## amorphous indium gallium zinc oxide with an atomic ratio of In:Ga:Zn = 2:1:3, O atom (bonded to 1 In, 1 Ga and 2 Zn; 2.76 Å from the defect) at interstitial H (charge -1; as H on metal; nearest metals Zn at 1.6 Å, In at 1.9 Å, Zn at 2.4 Å, Zn at 2.5 Å and Ga at 2.9 Å)
DFT-r2SCAN results
remark: such values missed their lab check; a learned potential made the glass; usually not the lowest form at this charge
¹⁷O quadrupolar coupling constant C_Q: -3.18 MHz
η$_{Q}$: 0.65

## a-InZnO (In:Zn = 1:2), O atom (bonded to 1 In and 3 Zn; 3.56 Å from the defect) at an O vacancy (charge 0; the missing O was bonded to 2 In and 2 Zn; nearest metals In at 1.7 Å, Zn at 2.1 Å, Zn at 2.4 Å, In at 2.6 Å and Zn at 3.2 Å)
DFT-r2SCAN results
remark: not checked against measurements; a learned potential made the glass; it may ionize in a larger cell; with the core hole its sign may differ
O 1s binding energy shift in the initial-state approximation, relative to the O mean in the pristine film: -0.17 eV
O 1s binding energy shift in the initial-state approximation, relative to the same atom without the defect: 0.05 eV

## cubic ZnS, Al atom occupying a Zn lattice site next to the H interstitial, lowest-energy structure taken separately for each charge
DFT-HSE06 results
remark: the pair may not be bound; not checked against measurements
lowest of the three principal elastic dipole components, charge +2, Fermi level pinned to the VBM (positive = lattice dilation): 7.4 eV
middle eigenvalue of the elastic dipole tensor, charge state +2, E$_{F}$ at the valence band maximum (positive for lattice expansion): 8.0 eV
largest principal elastic dipole component, q = +2, Fermi level referenced to and set at the VBM (positive sign for lattice dilation): 10.8 eV

## amorphous indium gallium zinc oxide with an atomic ratio of In:Ga:Zn = 2:1:1, O atom (bonded to 2 In, 1 Ga and 1 Zn; 3.99 Å from the defect) at interstitial H (charge -1; as H on metal; nearest metals In at 1.8 Å, Ga at 1.9 Å, Ga at 2.7 Å, Ga at 3.2 Å and In at 3.2 Å)
DFT-r2SCAN results
remark: such values missed their lab check; a learned potential made the glass; the structure isn't a minimum in HSE06; usually not the lowest form at this charge; includes a lasting rearrangement of the glass
¹⁷O quadrupolar coupling constant C_Q: 2.81 MHz
η$_{Q}$: 0.80

## pristine tungsten (110) substrate, surface W atom (bonded to H and 10 W, and to C of the adsorbate; level with the adsorbate-free surface's top heavy atom) beside intact adsorbed butanal, coverage 0.88 × 10¹⁴ cm⁻²
r²SCAN on r²SCAN+rVV10 geometries results
ground-state partial charge on W from Bader analysis: 0.14 e
Bader charge of W with the core hole (hole charge included): -0.43 e

## protolysis reaction RhCl3(g) + CH3CH(CH3)OH(g) → Rh(CH3CH(CH3)O)Cl2(g) + HCl(g)
CCSD(T)//ωB97X-D3(BJ) results
remark: the same calculation in ωB97M-V missed its lab check on transition metals' reaction enthalpies; a ground state's spin is unsure
H(products) − H(reactants) at 298 K: -7.2 kJ/mol

## aqueous conversion of [Fe(C6H12NO4)(H2O)2]²⁺ (distorted octahedral, sextet, ligand bound by 2 alcohol OH, 1 amine N and 1 carboxyl O, protonated at coordinated alcohol O ×2) to [Fe(C6H13NO4)(OH)(H2O)4]²⁺ (octahedral, sextet, ligand bound by 1 carboxyl O, protonated at alcohol O ×2 and amine N), balanced by liquid water; ligand, in any protonation state: bicinate
LC-ωPBE-D3(BJ)/SMD//B3LYP-D4 with no outer waters results
remark: not checked against measurements
standard free energy change ΔG° at 25 °C: 20.2 kJ/mol

## the reaction Zn(iPr-amd)(C2H5)* → Zn(iPr-amd)* + C2H5* on Co(0001), iPr-amd: N,N'-diisopropylacetamidinate
rev-vdW-DF2 results
remark: this method puts whole depositions too far uphill
ΔE of reaction with adsorbates at infinite separation: -0.22 eV